Calculated properties

Ba2YNbO6 (space group Fm-3m, cubic) by DD-r2SCANH with spin-orbit coupling => DD-r²SCANH direct–fundamental gap difference E_g,dir − E_g 0.00 eV
β-HfMo2O8 (space group C2/c) by DD-r2SCANH with spin-orbit coupling => DD-r²SCANH direct–fundamental gap difference E_g,dir − E_g 0.07 eV
AgBiW2O8 (space group C2/m) by DD-r2SCANH with spin-orbit coupling => DD-r²SCANH direct–fundamental gap difference E_g,dir − E_g 0.13 eV
La12In20O47Te (space group P1, triclinic) by DD-r2SCANH with spin-orbit coupling => DD-r²SCANH direct–fundamental gap difference E_g,dir − E_g 0.00 eV
InAl2Sb3 (space group Cc) by DD-r2SCANH with spin-orbit coupling => DD-r²SCANH direct–fundamental gap difference E_g,dir − E_g 0.00 eV
HgNi7C32O32 (space group R3, rhombohedral) by DD-r2SCANH with spin-orbit coupling => DD-r²SCANH direct–fundamental gap difference E_g,dir − E_g 0.00 eV
CaRh2O4 (space group Pnma, orthorhombic) by DD-r2SCANH with spin-orbit coupling => DD-r²SCANH direct–fundamental gap difference E_g,dir − E_g 0.02 eV
ordered BaHf0.5Ti0.5O3 (space group P4mm, tetragonal) by DD-r2SCANH with spin-orbit coupling => DD-r²SCANH direct–fundamental gap difference E_g,dir − E_g 0.05 eV
Ag2MgSiS4 (space group I-42m, tetragonal) by DD-r2SCANH with spin-orbit coupling => DD-r²SCANH direct–fundamental gap difference E_g,dir − E_g 0.08 eV
BaNdInO4 (space group P2_1/c, monoclinic) by DD-r2SCANH (remark: 4f levels left out) => DD-r²SCANH direct–fundamental gap difference E_g,dir − E_g 0.07 eV
Ba5SnMo4O18 (space group C2, monoclinic) by DD-r2SCANH with spin-orbit coupling => DD-r²SCANH direct–fundamental gap difference E_g,dir − E_g 0.00 eV
Cd4OS3 (space group Pmn2_1, orthorhombic) by DD-r2SCANH with spin-orbit coupling => DD-r²SCANH direct–fundamental gap difference E_g,dir − E_g 0.00 eV